Computed values

Crystal; Theory; Remark; Result
amorphous Si59La21B15Zr5 oxynitride with 40% N; r²SCAN; a learned potential made the glass; DC dielectric constant 11.0
a-Se0.5Sb0.22Ge0.15Te0.13; r2SCAN with HSE06's shift; a learned potential made the glass; real part of the refractive index at 1550 nm 3.102
amorphous silicon boron yttrium oxynitride (Si0.44B0.36Y0.2O1.251N0.313); r²SCAN; a learned potential made the glass; DC dielectric constant 6.99
a-Se0.71Ge0.29; r2SCAN with HSE06's shift; a learned potential made the glass; real part of the refractive index at 1550 nm 2.397
amorphous boron calcium oxynitride (B0.7Ca0.3O0.553N0.531); r2SCAN with HSE06's shift; a learned potential made the glass; "computed Eg (Tauc) 4.59 eV; real part of the refractive index at 633 nm 1.804"
a-S0.39Te0.35Ge0.26; r2SCAN with HSE06's shift; a learned potential made the glass; real part of the refractive index at 1550 nm 2.900
a-Ti0.75Pb0.25O1.75; r²SCAN; a learned potential made the glass; DC dielectric constant 31.9
a-Si0.6B0.3P0.1O1.9; r2SCAN+rVV10; a learned potential made the glass; "density ρ 2.194 g cm⁻³; modulus of elasticity 46.6 GPa; mean number of nearest neighbours around a cation 3.72; average bond distance 1.549 angstrom; per-atom formation energy -2.77 eV atom⁻¹"
amorphous C35Si25B20N20 at 2.934 g/cm³; r2SCAN with HSE06's shift; "a learned potential made the glass; this method failed a lab check: refractive index"; real part of the refractive index at 633 nm 2.637
a-Ti0.51Bi0.36La0.13O1.76; r2SCAN+rVV10; a learned potential made the glass; "density ρ 6.385 g cm⁻³; modulus of elasticity 88.1 GPa; mean number of nearest neighbours around a cation 5.85; average bond distance 2.178 angstrom; per-atom formation energy -2.76 eV atom⁻¹"
amorphous La92Zr8 oxynitride with 10% N; r2SCAN with HSE06's shift; a learned potential made the glass; "computed Eg (Tauc) 3.25 eV; real part of the refractive index at 633 nm 2.184"
amorphous Hf90Lu10 oxynitride with 50% N; r2SCAN with HSE06's shift; a learned potential made the glass; "computed Eg (Tauc) 3.29 eV; real part of the refractive index at 633 nm 2.469"
a-S0.5Ge0.26Te0.24; r²SCAN; a learned potential made the glass; DC dielectric constant 9.50
amorphous silicon boron oxynitride (Si0.83B0.17O0.589N0.884); r2SCAN with HSE06's shift; a learned potential made the glass; "computed Eg (Tauc) 4.85 eV; real part of the refractive index at 633 nm 1.815"
a-La0.4Hf0.38Ta0.22O1.91; r2SCAN+rVV10; a learned potential made the glass; "density ρ 7.954 g cm⁻³; modulus of elasticity 106 GPa; mean number of nearest neighbours around a cation 6.68; average bond distance 2.261 angstrom; per-atom formation energy -3.63 eV atom⁻¹"
a-Ti0.83Al0.17Ox; r²SCAN; a learned potential made the glass; DC dielectric constant 25.2
amorphous Si50B30K20 oxide; r2SCAN with HSE06's shift; a learned potential made the glass; "computed Eg (Tauc) 6.76 eV; real part of the refractive index at 633 nm 1.482"
Co0.66B0.28Ta0.06 metallic glass; r²SCAN; a learned potential made the glass; "density ρ 9.082 g cm⁻³; average coordination number 11.9; average bond distance 2.391 angstrom; per-atom formation energy -0.0450 eV atom⁻¹"
a-Se0.445Ge0.315As0.24; a learned potential; -; "density ρ 4.455 g cm⁻³; atomic density 35.30 atoms/nm³; average coordination number 2.893"
amorphous Ge29As5Te40Se26; r²SCAN; a learned potential made the glass; DC dielectric constant 17.7
amorphous silicon-carbon-nitrogen (65 at.% Si, 8 at.% C and 27 at.% N, ρ = 2.417 g/cm³); r2SCAN with HSE06's shift; "a learned potential made the glass; this method failed a lab check: refractive index"; real part of the refractive index at 633 nm 3.370
a-In0.59Si0.28Ga0.13O1.64; r²SCAN; a learned potential made the glass; DC dielectric constant 11.9
a-Si0.56B0.34P0.1O1.88; r2SCAN with HSE06's shift; a learned potential made the glass; "computed Eg (Tauc) 8.25 eV; real part of the refractive index at 633 nm 1.445"
a-B0.4W0.32Mo0.18Ti0.1; r²SCAN; a learned potential made the glass; "density ρ 11.68 g cm⁻³; average coordination number 11.4; average bond distance 2.583 angstrom; per-atom formation energy -0.119 eV atom⁻¹"
a-Zn0.38In0.32Ge0.3O1.46; r²SCAN; a learned potential made the glass; DC dielectric constant 12.4
amorphous Zr50B35Ir15; r²SCAN; a learned potential made the glass; "density ρ 8.213 g cm⁻³; average coordination number 11.1; average bond distance 2.796 angstrom; per-atom formation energy -0.524 eV atom⁻¹"
a-SiCNH (atomic ratio Si:C:N:H = 25:8:27:40, ρ = 2.285 g/cm³); r2SCAN with HSE06's shift; "a learned potential made the glass; this method failed a lab check: refractive index"; real part of the refractive index at 633 nm 1.993
amorphous silicon aluminum calcium oxynitride (Si0.53Al0.34Ca0.13O0.85N0.567); r2SCAN with HSE06's shift; a learned potential made the glass; "computed Eg (Tauc) 5.15 eV; real part of the refractive index at 633 nm 1.782"
a-Te0.3As0.26Sb0.24Ge0.2; r2SCAN with HSE06's shift; a learned potential made the glass; real part of the refractive index at 1550 nm 4.817
a-Pb0.5Nb0.3Bi0.2O1.55; r2SCAN+rVV10; a learned potential made the glass; "density ρ 7.202 g cm⁻³; modulus of elasticity 36.2 GPa; mean number of nearest neighbours around a cation 5.15; average bond distance 2.248 angstrom; per-atom formation energy -1.95 eV atom⁻¹"
amorphous Si21Sb15Te64; r2SCAN with HSE06's shift; "a learned potential made the glass; this method failed a lab check: Tauc gap, between like materials"; computed Eg (Tauc) 1.05 eV
amorphous Si82Na10B8 oxide; r2SCAN+rVV10; a learned potential made the glass; "density ρ 2.234 g cm⁻³; modulus of elasticity 59.2 GPa; mean number of nearest neighbours around a cation 4.05; average bond distance 1.713 angstrom; per-atom formation energy -2.89 eV atom⁻¹"